Cd3In2SiO8 [Cm], -2% biaxial strain in the (100) plane by PBE → average electron effective mass 0.17 mₑ
GaBP2 [No. 156], (0001)-plane biaxial strain: -0.8% by PBE+D3(BJ) → average electron effective mass 0.31 mₑ
SnSi2O6 [No. 5] by rev-vdW-DF2 → average electron effective mass 0.55 mₑ
zinc metasilicate (ZnSiO3) [No. 12], ε_[010] = -0.75%, uniaxial by PW91 → average electron effective mass 0.31 mₑ
In2GeSiO7 [No. 8] by r²SCAN+D3(BJ)-ATM → average electron effective mass 0.32 mₑ
10H-carborundum [No. 156], ε_[1-100] = +1%, uniaxial by GLLB-SC → average electron effective mass 0.48 mₑ; vs experimental value: unstrained SiC (α, wurtzite, P63mc): electron mass = 0.6 m_e
Ga2InYO6 [No. 164] by PBEsol → average electron effective mass 0.29 mₑ
Al3As2PO12 [C2], -1.6% uniaxial strain along [001] by PBE → average electron effective mass 0.64 mₑ